First-principles data

Stillinger-Weber (force field) predicts that Zn5HgSSe5 (space group R3) has a bulk modulus B$_0$ of 73 GPa.
r²SCAN predicts that HgSnPb2Te4 (space group #65) has a mean atomic volume of 32.7 Å³ per atom.